Simulation summary

Formula & Space group & System & Theory & Remark & Result \\
\hline
MgZnSe$_{2}$ & P$\bar{4}$m2 & Zn-site Zr ($\mathrm{Zr_{Zn}}$), ordered phase of the alloy & r2SCAN+rVV10 & the spin is unsure & unpaired electron count at charge +2 0.0; unpaired electron count at charge +1 1; unpaired electron count at charge 0 2; Zr local moment for q = +1 (PAW sphere) 0.64 μB; Zr local moment for q = 0 (PAW sphere) 1.20 μB \\
Zn2SnO4 & P4122 & interstitial Mo & r²SCAN & the spin is unsure; a lower state may be missing; the guest may have taken a host atom's site & unpaired electron count at charge +4 2; unpaired electron count at charge +3 3; Mo local moment for q = +4 (PAW sphere) 1.71 μB; Mo local moment for q = +3 (PAW sphere) 2.53 μB \\
stibnite Sb$_{2}$S$_{3}$ & Pnma & Sb-site Cr ($\mathrm{Cr_{Sb}}$), Wyckoff 4c, CN = 5 (S), d$_{avg}$ = 2.70 Å & r2SCAN+rVV10 & - & unpaired electron count at charge 0 3; unpaired electron count at charge -1 4; unpaired electron count at charge -3 4; Cr local moment for q = 0 (PAW sphere) 2.78 μB; Cr local moment for q = -1 (PAW sphere) 3.30 μB; Cr local moment for q = -3 (PAW sphere) 3.31 μB \\
tetragonal PbTiO$_{3}$ & - & Ti-site Ir ($\mathrm{Ir_{Ti}}$) & r²SCAN & the spin is unsure & unpaired electron count at charge +2 3; unpaired electron count at charge +1 2; unpaired electron count at charge 0 1; unpaired electron count at charge -1 0.0; Ir local moment for q = +2 (PAW sphere) 1.40 μB; Ir local moment for q = +1 (PAW sphere) 1.04 μB \\
GaAlSb2 & P-4m2 & K on Al's site, an ordered alloy & r2SCAN+rVV10 & - & unpaired electron count at charge 0 0.0; unpaired electron count at charge -1 1; unpaired electron count at charge -2 0.0; K local moment for q = -1 (PAW sphere) 0.01 μB \\
ζ-Nb$_{2}$O$_{5}$ & - & Nb-site vanadium & r²SCAN & - & unpaired electron count at charge 0 0.0; unpaired electron count at charge -1 1; unpaired electron count at charge -2 2; unpaired electron count at charge -3 3; V local moment for q = -1 (PAW sphere) 0.95 μB; V local moment for q = -2 (PAW sphere) 1.62 μB \\
ZrSiO$_{4}$ & I4$_{1}$/amd & O-site B ($\mathrm{B_{O}}$) & r²SCAN & the spin is unsure & unpaired electron count at charge -2 1; unpaired electron count at charge -3 0.0; B local moment for q = +2 (PAW sphere) 0.26 μB; B local moment for q = 0 (PAW sphere) 0.32 μB; B local moment for q = -1 (PAW sphere) 0.58 μB; B local moment for q = -2 (PAW sphere) 0.26 μB \\
cubic La2O3 & Ia-3 & interstitial Ta & r²SCAN & the spin is unsure; a lower state may be missing & unpaired electron count at charge -1 0.0; Ta local moment for q = +4 (PAW sphere) 0.49 μB; Ta local moment for q = +3 (PAW sphere) 1.01 μB; Ta local moment for q = +2 (PAW sphere) 1.57 μB; Ta local moment for q = +1 (PAW sphere) 1.01 μB; Ta local moment for q = 0 (PAW sphere) 0.41 μB \\
rhombohedral YOF & R-3m & Pb on Y's site & r²SCAN & - & unpaired electron count at charge +1 0.0; unpaired electron count at charge 0 1; unpaired electron count at charge -1 0.0 \\
cristobalite-like GeSe$_{2}$ & I$\bar{4}$2d & Ge-site Co ($\mathrm{Co_{Ge}}$) & r2SCAN+rVV10 & - & unpaired electron count at charge -2 3; Co local moment for q = -2 (PAW sphere) 2.32 μB \\
luzonite Ga$_{3}$AlAs$_{4}$ & - & Al-site Co ($\mathrm{Co_{Al}}$), ordered phase of the alloy & r²SCAN & - & unpaired electron count at charge 0 2; unpaired electron count at charge -1 3; Co local moment for q = 0 (PAW sphere) 1.81 μB; Co local moment for q = -1 (PAW sphere) 2.22 μB \\
α-TeO$_{2}$ & - & Te-site Rh ($\mathrm{Rh_{Te}}$) & r²SCAN & the spin is unsure & unpaired electron count at charge +4 3; unpaired electron count at charge +3 2; unpaired electron count at charge +1 2; unpaired electron count at charge -1 0.0; unpaired electron count at charge -2 1; unpaired electron count at charge -3 0.0 \\
MgZn$_{7}$Se$_{8}$ & F$\bar{4}$3m & Zn-site Sc ($\mathrm{Sc_{Zn}}$), ordered alloy, Wyckoff position 4b, coordinated by 4 Se at an average distance of 2.47 Å & r²SCAN & - & unpaired electron count at charge +1 0.0; unpaired electron count at charge 0 1 \\
rutile GeO$_{2}$ & P4$_{2}$/mnm & Cu interstitial ($\mathrm{Cu_{i}}$) & r²SCAN & the spin is unsure; a lower state may be missing & unpaired electron count at charge +3 0.0; unpaired electron count at charge +2 1; unpaired electron count at charge +1 0.0; Cu local moment for q = +2 (PAW sphere) 0.62 μB \\
zinc blende BP & - & B-site Li ($\mathrm{Li_{B}}$) & r²SCAN & the spin is unsure & unpaired electron count at charge +1 1; unpaired electron count at charge -1 1; unpaired electron count at charge -2 0.0; Li local moment for q = +1 (PAW sphere) 0.02 μB; Li local moment for q = -1 (PAW sphere) 0.06 μB \\
tetragonal BaTiO3 & P4mm & vanadium (V, which isn't a vacancy) on Ti's site & r²SCAN & the perfect host is probably unstable at 0 K & unpaired electron count at charge +1 0.0; unpaired electron count at charge 0 1; unpaired electron count at charge -1 2; unpaired electron count at charge -2 3; V local moment for q = 0 (PAW sphere) 0.92 μB; V local moment for q = -1 (PAW sphere) 1.68 μB \\
cubic SrTiO$_{3}$ & Pm$\bar{3}$m & Sr-site Ce ($\mathrm{Ce_{Sr}}$) & r²SCAN & - & unpaired electron count at charge +2 0.0; unpaired electron count at charge +1 1; Ce local moment for q = +1 (PAW sphere) 0.92 μB \\
α-Al$_{2}$O$_{3}$ & R$\bar{3}$c & P interstitial ($\mathrm{P_{i}}$) & r²SCAN & the spin is unsure; a lower state may be missing; the guest may have taken a host atom's site & unpaired electron count at charge -3 0.0 \\
alpha-CaF$_{2}$ & - & F-site C ($\mathrm{C_{F}}$) & r²SCAN & the spin is unsure & unpaired electron count at charge +5 0.0; unpaired electron count at charge +3 0.0; unpaired electron count at charge +2 1; unpaired electron count at charge +1 2; unpaired electron count at charge -1 2; unpaired electron count at charge -2 1 \\
Ga3AlP4 & P-43m & Zr on Al's site, an ordered alloy & r²SCAN & the spin is unsure & unpaired electron count at charge +1 0.0; unpaired electron count at charge 0 1; unpaired electron count at charge -1 2; Zr local moment for q = 0 (PAW sphere) 0.49 μB; Zr local moment for q = -1 (PAW sphere) 0.82 μB \\
zinc blende ZnS & - & C interstitial ($\mathrm{C_{i}}$) & r²SCAN & the spin is unsure; a lower state may be missing & unpaired electron count at charge +3 1; unpaired electron count at charge +2 0.0; unpaired electron count at charge +1 1; unpaired electron count at charge -1 1; unpaired electron count at charge -2 0.0; C local moment for q = +3 (PAW sphere) 0.38 μB \\
Ga$_{7}$AlAs$_{8}$ & F$\bar{4}$3m & Ga-site Rh ($\mathrm{Rh_{Ga}}$), alloy with ordered site occupancy, 4a crystallographic site with 4 adjacent arsenic atoms, 2.46 Å away on average & r²SCAN & the spin is unsure & unpaired electron count at charge +2 0.0; unpaired electron count at charge +1 1; unpaired electron count at charge 0 0.0; unpaired electron count at charge -1 1; unpaired electron count at charge -2 2; Rh local moment for q = +1 (PAW sphere) 0.45 μB \\
cassiterite (SnO$_{2}$) & - & Sn-site Pt ($\mathrm{Pt_{Sn}}$) & r²SCAN & the spin is unsure & unpaired electron count at charge +1 1; unpaired electron count at charge 0 0.0 \\
Dy$_{2}$O$_{3}$ & Ia$\bar{3}$ & Ni interstitial ($\mathrm{Ni_{i}}$) & r²SCAN & a lower state may be missing; 4f moments left out & unpaired electron count at charge +4 0.0; unpaired electron count at charge +3 1; unpaired electron count at charge +2 2; unpaired electron count at charge +1 1; unpaired electron count at charge 0 0.0; Ni local moment for q = +3 (PAW sphere) 0.83 μB \\